{"formula": "amorphous In-Ga-Zn oxide (In:Ga:Zn = 2:1:1)", "case": "In atom (bonded to 5 O; 3.40 Å from the defect) at interstitial H (charge -1; as H on metal; nearest metals In at 1.7 Å, In at 2.1 Å, Zn at 2.5 Å, In at 3.2 Å and In at 3.4 Å)", "xc": "LAK on r2SCAN geometries", "remark": "such values missed their lab check, which had only other elements; a learned potential made the glass; usually not the lowest form at this charge; includes a lasting rearrangement of the glass", "indium-115 quadrupolar coupling C_Q [MHz]": 121}
{"formula": "amorphous InGaZnO4", "case": "In atom (bonded to 6 O; 3.75 Å from the defect) at an O vacancy (charge 0; the missing O was bonded to 3 In and 1 Zn; nearest metals In at 1.3 Å, In at 2.1 Å, Zn at 2.2 Å, In at 2.9 Å and Ga at 3.0 Å)", "xc": "HSE06 on r2SCAN geometries", "remark": "such values missed their lab check, which had only other elements; a learned potential made the glass", "indium-115 quadrupolar coupling C_Q [MHz]": 239}
{"formula": "amorphous-phase In2O3", "case": "In atom (bonded to 7 O; 3.97 Å from the defect) at an O vacancy holding one H (charge +1; as H on metal; the missing O was bonded to 3 In; nearest metals In at 1.6 Å, In at 2.2 Å, In at 2.4 Å, In at 3.1 Å and In at 3.8 Å)", "xc": "LAK on r2SCAN geometries", "remark": "such values missed their lab check, which had only other elements; a learned potential made the glass; includes a lasting rearrangement of the glass", "indium-115 quadrupolar coupling C_Q [MHz]": 222}
{"formula": "In-Ga-Zn oxide (amorphous, 3:1:1 metal atomic ratio)", "case": "In atom (bonded to 5 O at 2.05 to 2.17 Å), defect-free quenched configuration #1", "xc": "r2SCAN with semicore states", "remark": "such values missed their lab check, which had only other elements; a learned potential made the glass", "indium-115 quadrupolar coupling C_Q [MHz]": 178}
{"formula": "In-Ga-Zn oxide (amorphous, 2:1:2 metal atomic ratio)", "case": "In atom (neighbours O at 2.07, 2.12, 2.23 and 2.31 Å; H at 1.83 Å; nearest metal Zn at 3.17 Å; 1.83 Å from the defect) at an O vacancy holding one H (charge +1; as H on metal; the missing O was bonded to 3 In; nearest metals In at 2.1 Å, In at 2.1 Å, In at 2.6 Å, In at 3.3 Å and Zn at 3.5 Å)", "xc": "HSE06 on r2SCAN geometries", "remark": "such values missed their lab check, which had only other elements; a learned potential made the glass", "indium-115 quadrupolar coupling C_Q [MHz]": 237, "η (EFG)": 0.80}
{"formula": "In-Ga-Zn oxide (amorphous, 4:2:3 metal atomic ratio)", "case": "In atom (bonded to 5 O and 1 H; to 6 O without the defect; 2.05 Å from the defect) at an O vacancy holding one H (charge +1; as H on metal; the missing O was bonded to 3 In; nearest metals In at 2.0 Å, In at 2.2 Å, In at 2.2 Å, Ga at 3.0 Å and Zn at 3.1 Å)", "xc": "r²SCAN", "remark": "such values missed their lab check, which had only other elements; a learned potential made the glass", "indium-115 quadrupolar coupling C_Q [MHz]": -288, "η (EFG)": 0.34}
{"formula": "In-Ga-Zn oxide (amorphous, 5:1:6 metal atomic ratio)", "case": "In atom (bonded to 6 O; 3.93 Å from the defect) at an O vacancy holding two H (charge 0; as two H on metals; the missing O was bonded to 2 In and 1 Ga; nearest metals Ga at 1.8 Å, In at 2.1 Å, Zn at 3.0 Å, In at 3.2 Å and Zn at 3.4 Å)", "xc": "r²SCAN", "remark": "such values missed their lab check, which had only other elements; a learned potential made the glass; includes a lasting rearrangement of the glass", "indium-115 quadrupolar coupling C_Q [MHz]": -173, "η (EFG)": 0.68}
{"formula": "In-Ga-Zn oxide (amorphous, 10:1:1 metal atomic ratio)", "case": "In atom (bonded to 6 O at 2.11 to 2.32 Å), defect-free quenched configuration #2", "xc": "HSE06 on r2SCAN geometries", "remark": "such values missed their lab check, which had only other elements; a learned potential made the glass; the sign means little, as η is near 1", "indium-115 quadrupolar coupling C_Q [MHz]": -162}